Computed values

With LAK on r2SCAN geometries, we obtain for a Zn atom (bonded to 3 O; to 4 O without the defect; 2.67 Å from the defect) at an O vacancy holding two H (charge +2; as one H on metal and a hydroxyl; the missing O was bonded to 2 In and 1 Zn; nearest metals In at 2.0 Å, In at 2.3 Å, Zn at 2.7 Å, Ga at 3.4 Å and Ga at 3.6 Å) in glassy InGaZnO4 (remark: such values missed their lab check; a learned potential made the glass; the structure isn't a minimum in HSE06) a ⁶⁷Zn quadrupole coupling constant (C_Q) of 51.9 MHz.